First-principles data

Compound; Symmetry; Functional; Magnetic moment [μB/atom]
AgAlF6Fe; P42nm; DFT (r2SCAN); 0.45